C8H6F3IO6S in P-1, triclinic by r2SCAN+rVV10 -> mean Bader basin volume (C) 9.1 Å³, mean Bader basin volume (H) 4.5 Å³, mean Bader basin volume (O) 17.3 Å³, mean Bader basin volume (S) 4.9 Å³, mean Bader basin volume (I) 31.4 Å³, mean Bader basin volume (F) 14.7 Å³
CaY2MgAu4 in R-3m, rhombohedral by r2SCAN -> reflectance (450 nm) 44 %, reflectance (550 nm) 42 %, reflectance (633 nm) 66 %, reflectance (650 nm) 69 %
LiMnNiGe in F-43m, cubic by r2SCAN -> nearest neighbours (Li–Ge) 2.52 Å, nearest neighbours (Li–Mn) 2.52 Å, nearest neighbours (Mn–Ni) 2.52 Å
Pd5Sb in Cmmm, orthorhombic by r2SCAN -> mean Bader charge (Pd) -0.14 e, mean Bader charge (Sb) 0.72 e